* TaCl₅ adsorbate on dimerized Si₀.₅Ge₀.₅(100), 2×1 reconstruction, every dimer atom carrying exactly one Cl, coverage 0.82 per nm², intact: r2SCAN+rVV10 (remark: one random arrangement of the alloy) shortest Ta-Cl bond length between adsorbate and surface 2.89 Å, largest Ta-Cl bond length change upon adsorption 0.055 Å